## the gas-phase ligand exchange Ru(acac)2(CO)2 + BH3 → RuH(acac)(CO)2 + BH2OC(CH3)(CHC(CH3)(O)), acac: acetylacetonate
ωB97X-D3(BJ) results
molar reaction entropy Δ_rS at T = 298 K and p = 1 bar: 37.9 J/(mol K)
ZPE contribution to the enthalpy of reaction: 12.9 kJ/mol

## In₂O₃ with an amorphous structure, O atom (bonded to 3 In; 2.89 Å from the defect) at interstitial H (charge -1; as a hydroxyl; nearest metals In at 2.6 Å, In at 2.7 Å, In at 2.7 Å, In at 2.9 Å and In at 3.5 Å)
r2SCAN meta-GGA results
remark: such values missed their lab check; a learned potential made the glass; it may ionize in a larger cell; metals trap two of the electrons, and in HSE06 such forms are almost never as stable as charge +1; includes a lasting rearrangement of the glass
nuclear quadrupole coupling constant C_Q of ¹⁷O: 5.49 MHz
quadrupole asymmetry parameter η: 0.29

## fluorinated m-HfO₂(1̄11) with 18.3 F/nm², reaction Hf(tfac)2* + 2 F* → Hf vacancy + HfF2(tfac)2(g) (tfac = trifluoroacetylacetonate) at a top Hf atom (originally bonded to 6 F; already out on the surface, 6.3 Å from its lattice site), rebuilt surface, 1.31 nm² simulation cell
rev-vdW-DF2//r²SCAN+rVV10 results
remark: not checked against measurements; crowded by its periodic images; the surface has many rebuilt forms, and lower ones may exist; the surface is metastable, as it has a lower form
E_des of the etch product: 2.93 eV

## amorphous Ga-Zn-O with Ga:Zn = 2:1, O atom (bonded to 1 Ga and 2 Zn; 2.58 Å from the defect) at an O vacancy holding two H (charge 0; as two H on metals; the missing O was bonded to 3 Ga; nearest metals Ga at 1.8 Å, Ga at 2.1 Å, Ga at 2.2 Å, Zn at 3.4 Å and Ga at 3.5 Å)
r2SCAN meta-GGA results
remark: such values missed their lab check; a learned potential made the glass
nuclear quadrupole coupling constant C_Q of ¹⁷O: 5.50 MHz
quadrupole asymmetry parameter η: 0.45

## Ru(0001) fully covered with fcc-site H, intact adsorbed CF2, surface coverage 0.99 nm⁻²
r²SCAN on r²SCAN+rVV10 geometries results
remark: at best metastable, as a reacted form is lower; a bond of the surface opens
work function Φ of the adsorbate/substrate system: 5.20 eV

## amorphous In-Zn oxide (In:Zn = 1:1), Zn atom (bonded to 4 O at 1.90 to 2.02 Å), defect-free, quenched sample 7
r²SCAN with semicore states results
remark: such values missed their lab check; a learned potential made the glass
⁶⁷Zn NQCC (C_Q): 14.2 MHz

## Cl/Ge(001)-(2×1) (fully covered apart from the reacting sites), band of the bend of GeH bonded to three Ge (2 modes per cell) at the reacting site after the step SiH4(g) → SiH3* + H* (at the two atoms of one dimer (bare Ge and bare Ge)), 2.6 nm² supercell
r²SCAN+rVV10 results
remark: not checked against measurements; the product may have lower forms
integrated IR absorption intensity per cell, polarised along the surface normal: 0.4 km/mol

## Zr on Al's site near the interface of amorphous ZrO2 on amorphous Al2O3, 5.0 Å into the amorphous Al2O3 from interface 1, at a site bonded to 5 O
HSE06 hybrid DFT results
remark: one site in one model; shallow levels aren't counted
equilibrium charge state over the entire bandgap of amorphous ZrO₂: 1 e

## initially bare cubic TaN(100), then modified (N replaced by 3 Cl: 2.6 per nm²), recoil ejection of Cl from the surface, kick along the outward normal to the Cl atom, which has 1 Cl-Ta bond to the surface and is outermost, 0.77 nm² cell at 0 K, one trajectory after a recoil of 4.493 eV
r²SCAN molecular dynamics results
ΔE_pot(t = 10.61 fs): 0.90 eV
ΔE_pot(t = 23.95 fs): 2.11 eV
ΔE_pot(t = 40.26 fs): 2.94 eV
ΔE_pot(t = 59.91 fs): 3.42 eV
ΔE_pot(t = 82.36 fs): 3.51 eV

## MoF₃* dissociation to MoF₂* + F* over the hexagonal MoSi₂(101̄1) surface with Si termination
harmonic transition-state theory on optB88-vdW//rev-vdW-DF2 results
remark: the same calculation in rev-vdW-DF2 missed its lab check on barriers; the surface itself rearranges; a bond is so stretched that an adsorbate may be little more than its pieces; the saddle has no imaginary mode on a rigid slab; the path may not begin at the reactant's pose
log10 k_fwd (s⁻¹) at 200 °C: 9.7
log10 k_fwd (s⁻¹) at 300 °C: 10.2
log10 k_fwd (s⁻¹) at 400 °C: 10.5

## a single Au adatom at an A step (with a square microfacet) of Os(0001)
r²SCAN+rVV10 results
remark: this method missed its lab check on metal adatoms
ΔE_ads at the bottom of the step, from the free atom (negative for exothermic adsorption): -4.609 eV

## GaMe3 adsorbed on β-Si3N4(10-10) with 4.5 NH2 and 4.5 NH per nm², adsorbed as the whole molecule, 0.76 per square nanometre
r²SCAN+rVV10 results
adsorption-induced deformation energy of the surface: 0.33 eV
E_def(adsorbate): 0.43 eV
adsorbate-surface interaction energy relative to the deformed fragments: -1.97 eV
nonlocal vdW term of the adsorption energy: -0.37 eV